DFT results

orthorhombic BaI$_{2}$ / HSE06@PBE / calculated smallest valence-to-conduction band gap at the same k-point 4.166 eV